optB86b-vdW on r²SCAN geometries gives Cd diffusion by exchange with a vacancy in IrSi (Pnma, No. 62) (Si sublattice, paired with V_Si, lattice parameters b < a < c) (remark: the same calculation in r2SCAN missed its lab check; an upper bound) an Ea for diffusion at constant cv of 0.95 eV.
DD-PBE0 predicts that O interstitial defect in a low-density amorphous InGaZnO4 network (5.53 g cm⁻³) (at a site where it rests at charge 0 as a peroxide ion, with O bonded to Ga at 1.86 Å, and O bonded to Zn at 2.12 Å, Zn at 2.14 Å, In at 2.22 Å, Fermi level at the conduction band minimum, against ½O2) (remark: a learned potential made the glass; not checked against measurements, and a related check on crystals missed; a single hole may be bound too weakly; one site in one model) has an E_form, charge state -1 of -0.53 eV.
DD-RSH-CAM predicts that interstitial F in Zn2SnO4 (P4122) (remark: a lower state may be missing; the carriers may be the host's own; a charge may not be stable; the host's gap may be too wide; the guest may have taken a host atom's site; this method missed its lab check) has a (+3/+2) defect level above the top of the valence band of 0.88 eV and a (+3/+2) defect level below the bottom of the conduction band of 3.90 eV.
PW6B95-D3(BJ)//ωB97X-D3(BJ) predicts that the reactant complex of the gas-phase protolysis Ti(N(CH3)2)3Cp + CH3OH → Ti(N(CH3)2)3(CH3O) + CpH (singlet) (remark: not checked against measurements) has an enthalpy relative to the separated reactants at 298 K of -27.5 kJ/mol.
harmonic transition-state theory on r²SCAN+rVV10//rev-vdW-DF2 predicts that Mo(CH2CHCH2)4* dissociation into Mo(CH2CHCH2)3* and CH2CHCH2* on H-precovered Mo(110) (11.4 H/nm²) (1.75 nm² surface supercell) (remark: the same calculation in rev-vdW-DF2 missed its lab check on clean surfaces' barriers; may be too fast, as any rise to the separated fragments isn't counted) has a decadic logarithm of the forward rate coefficient in s⁻¹ at 200 °C of 1.6, a decadic logarithm of the forward rate coefficient in s⁻¹ at 300 °C of 3.6 and a decadic logarithm of the forward rate coefficient in s⁻¹ at 400 °C of 5.1.
r²SCAN + Landauer transport gives W substituting for Co at the Σ3 (112)[1-10] symmetric tilt grain boundary in fluorite CoSi2 (0.96 solute atoms per nm²) (remark: this method missed its lab check on pure metals' clean boundaries; may not be converged) a RA_doped − RA_clean of 0.37 fΩ m², an areal resistance of 2.08 fΩ m², a ⟨R⟩, average electron reflection probability of 62.8 % and an areal Landauer conductance of 0.3019 ×10¹⁵ S/m².
r²SCAN+rVV10 gives a cluster of 5 Sn atoms on adsorbate-free Ge(100) in the p(2×2) buckled-dimer reconstruction (most stable horizontal arrangement) (remark: the flat form isn't level) a d_min(Sn-Sn) in the cluster of 2.97 angstrom, a distance to the nearest surface Ge atom of 2.69 angstrom, a qB(cluster) of 1.30 e, a Hirshfeld net spin population N↑ − N↓ of the cluster of 0.0 Bohr magnetons and a cluster–support adhesion energy, E_adh (gas-phase cluster fixed in the adsorbed geometry as reference, positive for binding) of 10.41 eV.
HSE06-D3//r²SCAN+rVV10 gives Zr(NMe2)4 adsorbed on Si0.5Ge0.5(100)-(2×1), with one Cl on each dimer atom (coverage 0.82 per nm², intact) (remark: not checked against measurements; the gap nearly closes, so it's sensitive to the cell and method; one random arrangement of the alloy; at best metastable, as a reacted form is lower in r2SCAN+rVV10) an energy of adsorption, negative when adsorption is favorable of -0.67 eV.
LAK on r²SCAN geometries gives a Zn atom (bonded to 4 O; 2.56 Å from the defect) at an O vacancy holding one H (charge +1; as H on metal; the missing O was bonded to 1 In and 3 Zn; nearest metals Zn at 1.9 Å, Zn at 2.0 Å, In at 2.3 Å, Zn at 2.6 Å and Zn at 3.4 Å) in amorphous In-Zn-O with In:Zn = 1:2 (remark: such values missed their lab check; a learned potential made the glass) a zinc-67 quadrupolar coupling C_Q of 54.6 MHz.
HSE06-D3(BJ)//r²SCAN+rVV10 predicts that the etch step (*O)SiF2(CH3) + HF(g) + NH3(g) → *OH + NH3(g) + SiF3(CH3)(g) (HF breaking the last Si-O back bond, with NH3 as the proton's relay) on α-cristobalite SiO2 cut along the (101) plane and hydroxylated to 4.9 Q³ Si–OH groups per nm² (1.63 nm² supercell) (remark: r2SCAN+rVV10 missed its lab check on barriers; a barrierless path may exist; a higher saddle may lie on the way; the saddle covers only a later part of the step; the saddle covers only part of the step) has an Ea,rev (from adsorbed products) of 0.18 eV.
PBEsol ΔSCF on HSE06 geometries gives a Si atom (bonded to 3 Si at 2.35 to 2.41 Å; 2.2 Å from the defect's centre; 7.3 Å into the Si0.75Ge0.25 from the Si0.75Ge0.25/SiO2 interface at the channel's lower face) at a Si vacancy (charge -1; spin moment 1 μB; 7.3 Å into the Si0.75Ge0.25 from the Si0.75Ge0.25/SiO2 interface at the channel's upper face) in a stack of HfO2/SiO2 on strained Si0.75Ge0.25(001) lattice-matched in plane to Si (remark: atoms' shifts narrowly missed their lab check; one small model of the interface; the alloy is an ordered stand-in; the mean of any spin-split line; includes a move of the unpaired electrons, which photoemission may not show; the frozen core made Si's shifts 12% too large in test molecules) a defect-induced shift in the Si 2p binding energy of the same atom of -0.76 eV.
ωB97M-V/SMD//B3LYP-D4 gives Ge–Ge bond cleavage in GeH(OH)2-GeH3 (Ge cluster model) by H2O, assisted by NH3, in aqueous solution (3 additional explicit H₂O, etchant at 1 mol L⁻¹, associative reaction path) (remark: this method missed its lab check) a G(reactant complex) − G(separated reactants) at 25 °C of 21.0 kJ/mol, a Gibbs energy change from the separated reactants to the first intermediate (adduct) at 25 °C of 55.9 kJ/mol, a Gibbs free energy ΔG at 25 °C of the second transition state, in which the Ge–Ge bond breaks, referenced to infinitely separated reactants of 99.1 kJ/mol, a Gibbs energy of the 2nd intermediate with respect to the infinitely separated reactants at 25 °C (bond ruptured, new group attached to the centre) of 89.3 kJ/mol, a TS3 free energy referenced to the free reactants (H transfer, 25 °C) of 107.7 kJ/mol and a ΔG of the product complex vs. separated reactants (25 °C) of 11.4 kJ/mol.